Zn16Sn16As24N8Cl (P2), no spin / r²SCAN / atomic volume: 22 Å³ per atom
(110) Ca23ZnTi4O32 surface (Cmmm, no. 65) / r²SCAN / surface energy σ: 0.7 J m-2
CaSc2O4 (Cmcm), start: r²SCAN / GW (G₀W₀@r2SCAN) / theoretical band gap Eg: 5.3 eV
(410) MgCuAs surface (Pnma, no. 62) / r²SCAN / surface energy σ: 0.7 J m-2
Hg4BeSe5 (I-4, no. 82) / HSE / theoretical band gap Eg: 0.6 eV
TiO(SO4) (titanium oxysulfate) (Pnma, no. 62), (100) face / r2SCAN+rVV10 / ionization potential: 8.8 eV
ZrNiBi (F-43m), (100) surface, no spin / r2SCAN+rVV10 / surface energy σ: 1.3 J m-2
Rb2WO4 (rubidium tungstate) (C2/m, no. 12) / r2SCAN+rVV10 / volumetric mass density: 5.03 g/cm³ / energy above the lowest-energy combination of other phases: -102 meV/atom / crystal binding energy relative to isolated atoms: 5.45 eV atom⁻¹
MgIn2SnO6 (R3), (0001) surface / r²SCAN (remark: may be polar) / surface energy σ: 1.3 J m-2
Bi2Au4O5 (Pnna) / B3LYP / ΔHf: -0.5 eV atom⁻¹
Ba2CdSe3 (Pnma, no. 62) / HSE / hole Fermi surface complexity factor (HSE06): 0.9 / smallest principal hole effective mass (HSE06): 0.59 m0 / largest principal hole effective mass (HSE06): 2.09 m0 / min[E_VB1(k) − E_VB2(k)] for the top two valence bands near the VBM (HSE06): 0.10 eV / assured hole complexity factor calculated with the HSE06 hybrid functional: 0.9 / assured DOS mass md* for holes from HSE06: 0.87 m0
La3Ga5O12 (lanthanum gallium garnet) (Ia-3d, no. 230) / GGA-PBEsol / shear modulus: 72 GPa / modulus of elasticity in tension: 187 GPa
URu2Pt (P4/mmm) / r²SCAN / bulk modulus B: 253 GPa
YPt8 (I4/mmm, no. 139) / r²SCAN / shear modulus: 76 GPa / modulus of elasticity in tension: 205 GPa
Mg2ZnS3 (Cmc21, no. 36) / DD-RSH-CAM with spin-orbit coupling / theoretical band gap Eg: 5.2 eV
MgHg2CdTe4 (I-42m, no. 121) / r²SCAN / atomic volume: 35 Å³ per atom
Tb3Pt4Si4 (Immm, no. 71), neutral Tb vacancy (V_Tb), terbium-rich environment / r²SCAN / ΔEf: 4.4 eV
Ti5Ta (P-62m) / r²SCAN / ΔHf: 0.1 eV atom⁻¹
(2-1-16) Zn2ScSbO6 surface (R3, no. 146) / r²SCAN (remark: may be polar) / surface energy σ: 1.5 J m-2
(110) CuAu2SbO4 surface (P1, no. 1) / r²SCAN / surface energy σ: 0.3 J m-2
(111) VNi surface (I41/amd, no. 141) / r²SCAN / work function Φ: 4.2 eV
Sr3In3Al2 (Cmcm, no. 63) / r²SCAN / theoretical band gap Eg: 0.0 eV
LuTiTaO6 (P21/c, no. 14), neutral O vacancy (V_O) / r²SCAN / change in total supercell magnetisation on introducing a vacancy: 2 μB
Pt6Cu5 (P1, no. 1) / r²SCAN / theoretical band gap Eg: 0.0 eV